Formula; System; Functional; Remark; Result
short-circuited Pt(111)/Hf0.5Zr0.5O2(001)/Pt(111) capacitor with a polar Pca2_1 film; 8 cation planes thick, ordered alloy, fcc Pt strained to fit the film, abrupt single-domain model, polarization counted from cubic fluorite, polarized from bottom to top, with one O moved from the film's outermost layer into the electrode at the bottom interface, one per 53 Å², neutral cell, planes counted from the interface that the polarization points away from; r2SCAN+rVV10; "not checked against measurements; the electrode is strained by up to 5.7%; an electrode reconstructed"; "mean Bader charge per cation in cation plane 7 2.67 e; mean Bader charge per cation in cation plane 8 2.50 e"
zincblende Ge0.5Si0.5; selenium incorporated on the germanium sublattice; HSE06; unreliable, as a larger cell changes the relaxation energy greatly; average phonon energy for electron capture in charge state +2 34 meV
adsorbed TaCl5 on unpassivated Si(100) with a p(2×2) buckled-dimer reconstruction; not dissociated, surface concentration 0.85E14 cm-2; r2SCAN+rVV10; "partly dissociated, with a bond stretched by over 18%; at best metastable, as a reacted form is lower in r2SCAN+rVV10"; "closest bonding distance of adsorbate Ta to surface Si 2.64 Å; closest bonding distance of adsorbate Cl to surface Si 2.25 Å; largest Ta-Cl bond length change, adsorbed minus free molecule 0.409 Å"
low-density amorphous structure of InGaZnO4 at 5.24 grams per cubic centimetre; O atom (bonded to 1 In, 1 Ga and 1 Zn at 1.88 to 2.22 Å), undefected host, quenched structure no. 1; r²SCAN; "such values missed their lab check; a learned potential made the glass; the sign means little, as η is near 1"; "¹⁷O quadrupolar coupling constant C_Q -5.33 MHz; EFG tensor asymmetry 0.90"
a free-standing (101) film of 12 cation layers cut from non-polar orthorhombic (Pbcn) HfO2; indexed on a 4.9 × 5.7 × 5.2 Å cell, bare; r2SCAN+rVV10; not checked against measurements; "γ_surf (mean of both faces) 1.94 J m-2; ΔE vs. bulk monoclinic (P21/c) 532.9 meV per cation; E_rel of the parent crystal (reference: bulk monoclinic P21/c) 120.4 meV per cation; size of the vacuum-level shift from one face to the other 0.00 eV"
complex between the products Ti(CH3)Cl2 and HCl of the gas-phase Ti(CH3)Cl3 + H abstraction reaction; doublet spin state; r2SCAN-D4//ωB97X-D3(BJ); not checked against measurements; enthalpy relative to the separated reactants at 298 K -25.4 kJ/mol
zinc-blende ZnS(110), with one H2S for each top Zn, a third of them split into SH and H; "surface S atom (bonded to 2 H and Zn; donating 2 H bonds to S; 0.1 Å below the surface's top heavy atom; one of 4 alike)"; r2SCAN on r2SCAN+rVV10 geometries; the surface is metastable, as it has a lower form; "atoms-in-molecules (AIM) charge on S in the ground state -0.17 e; final-state partial charge on S from Bader analysis, including the charge of the core hole -0.19 e; full span of initial-state S 2p3/2 XPS shifts within the set of like atoms (highest − lowest) 0.27 eV"
tetragonal P42/nmc HfO2 with Ba substituting 3.12% of the cation sites and charge-compensating vacancies on 1.56% of the O sites; 0 GPa, Hf31BaO63 quasirandom supercell, single configuration; HSE06; "not checked against measurements; the tetragonal cell is distorted, and is tetragonal only on average"; calculated electronic band gap (counting any defect levels) 6.00 eV